DFT results

HSE06 gives the (100) surface plane of Ni-Ag-Cu compound NiAgCu₂ (I4/mmm) (film thickness 3.7 Å) a DOS within ~0.2 eV of E_F of 0.362 states/eV per atom.
MS-B86bl gives manganese germanide (Mn₂Ge) (P6₃/mmc) a DOS within ~0.2 eV of E_F of 0.619 states/eV per atom, a spin polarization near the Fermi level of -6.87 % and a maximum atom-resolved spin moment of 2.811 μ_B.
r2SCAN predicts that the (11-20) surface plane of U-Cu-Ga compound UCuGa (P6₃/mmc) (film thickness 9.1 Å) has a DOS within ~0.2 eV of E_F of 1.040 states/eV per atom, a spin polarization near the Fermi level of 43.68 % and a maximum atom-resolved spin moment of 2.607 μ_B.
mBEEF gives the (100) surface plane of Hf-Ti-Cu compound HfTiCu₃ (P4/nmm) (film thickness 9.5 Å) a DOS within ~0.2 eV of E_F of 0.659 states/eV per atom.
LDA predicts that the (110) surface plane of Cu-In-Sn compound CuInSn (F-43m) (film thickness 8.9 Å) (remark: doubtful) has a DOS within ~0.2 eV of E_F of 0.325 states/eV per atom.
r2SCAN+SOC predicts that the Au-Ag-Al compound AuAg₄Al (Cmmm) has a DOS within ~0.2 eV of E_F of 0.265 states/eV per atom.
PBEsol predicts that LaSnO (P4/nmm) has a DOS within ~0.2 eV of E_F of 0.235 states/eV per atom.
PBEsol gives the (010) surface plane of Ta-W-Mo compound TaW₃Mo₄ (Immm) (film thickness 11.2 Å) a DOS within ~0.2 eV of E_F of 0.655 states/eV per atom.
r2SCAN gives the (110) surface of La2AgCu (Pmc21) (3.7 Å film) a DOS within ~0.2 eV of E_F of 1.294 states/eV per atom.
PBEsol predicts that the (100) surface plane of Nb-W-Mo compound NbWMo₂ (Immm) (film thickness 6.3 Å) has a DOS within ~0.2 eV of E_F of 1.056 states/eV per atom.
HSE06 predicts that the (10-10) surface plane of gallium aluminum carbide (GaAl₂C) (P6₃/mmc) (film thickness 5.3 Å) has a DOS within ~0.2 eV of E_F of 0.277 states/eV per atom.
r2SCAN+D3(BJ)-ATM gives the (11-20) surface plane of yttrium palladium silicide (YPd₂Si) (P6₃/mmc) (film thickness 10.6 Å) a DOS within ~0.2 eV of E_F of 0.544 states/eV per atom.